According to HSE, K2Pt (space group Fm-3m) has a calculated widest band gap in the vicinity of the Fermi level of 2.168 eV and a calculated highest occupied to lowest unoccupied eigenvalue gap of 2.168 eV. At the SG4 level, a C substitutional on N in HfN (space group P63/mmc) (1 in 16) shows a DOS near E_F (about ±0.4 eV) of 0.184 states/eV per atom. At the r²SCAN level, LaSbO4 (space group C2/c) shows an atomic volume of 13.9 Å³/atom. At the PET-OMat-S (machine-learned potential) level, EuHCl (space group P4/nmm) shows an atomic volume of 18.8 Å³/atom. At the TM level, the (110) face of ZnCoFe (space group I4mm) (10.1 Å film) shows a workfunction of 4.95 eV. According to PET-OMAD-S+D3(BJ) (machine-learned potential), AlInSe3 (space group Cmc21) has a ΔH_f of -0.61 eV per atom. According to r²SCAN, Zr substituting for Y (13-fold site) in MgY2 (space group P4/mmm) (1 in 16) has an energy of substitution of 0.56 eV. According to r²SCAN, AuAg3In (space group R3m) has an atomic volume of 18.5 Å³/atom. According to HSEsol, the (110) face of AlRu3Ta4 (space group P4/mmm) (10.6 Å film) (remark: doubtful: it includes the strain energy of another functional's geometry) has a surface energy σ of 2.27 J/m2. According to GGA-PBEsol, the (010) surface of RhCu5Al6 (space group Cmmm) (6.3 Å film) (remark: doubtful) has a DOS near E_F (about ±0.2 eV) of 0.299 states/eV per atom. According to HSE12, the (100) face of Au2RhSc (space group I4/mmm) (5.8 Å film) has a workfunction of 4.39 eV. According to GGA-PBEsol, the (100) face of Rh2Ca2Sb (space group C2/c) (4.8 Å film) has a surface energy σ of 1.20 J/m2. At the GGA-PBEsol level, BiAsTe3 (space group P21/m) shows a reciprocal of the direction-averaged inverse hole effective mass of 0.480 m0, a VRH shear modulus G of 13.37 GPa, a modulus of elasticity (Hill average) of 34.68 GPa, a Voigt-Reuss-Hill Poisson ratio ν_VRH of 0.297 and a longitudinal wave velocity of the polycrystalline aggregate of 2.581 km/s. According to rSCAN, Al3Pd2La (space group P6/mmm) has a DOS near E_F (about ±0.4 eV) of 0.457 states/eV per atom. According to r²SCAN, the (010) surface of Ag2Se (space group Pnma) (9.6 Å film) has a surface energy σ of 0.24 J/m2. According to SG4, Sn substituting for Al in Ba2Mg3Al (space group R-3m) (1 in 4) has an energy of substitution of -1.33 eV. At the r²SCAN level, the (110) face of ZnRhSb (space group F-43m) (12.8 Å film) shows a mean nearest-neighbour distance of 2.571 angstrom, an extent of the slab's atomic coordinates along the surface normal of 10.91 angstrom and a minimum distance between any two atoms of 2.498 angstrom. According to GGA-PBEsol, the (110) face of Ga4ZnMn5 (space group P4/mmm) (7.6 Å film) has a net magnetization of 1.30 μ_B/atom. At the MS-PBEl level, a neutral Sn monovacancy (site 2 of 3) in Sn3Ti2SSe9 (space group P1) (30-atom cell, from the pure elements) (remark: doubtful: it includes the strain energy of another functional's geometry) shows an energy of formation of 2.81 eV. At the HSE level, the (10-11) face of Sn4AuPd2 (space group R-3m) (11.2 Å film) (remark: doubtful) shows a workfunction of 4.36 eV. At the SevenNet-0+D3(BJ) (machine-learned potential) level, a nanosheet of Bi4Sb2SeTe8 (space group Cm) (1 layer) shows a ΔH_f of -0.15 eV per atom. According to HSE, the (100) face of AcHO2 (space group P21) (4.2 Å film) has a surface energy σ of 0.46 J/m2. According to GGA-PBEsol, a Zr substitutional on Lu in MoLuO4 (space group C2/c) (1 in 4) has an energy of substitution of 0.73 eV. At the vdW-DF2 level, the (110) face of RuCaBa2O6 (space group Fm-3m) (5.9 Å film) (remark: not the ground state) shows a net magnetization of 0.20 μ_B/atom.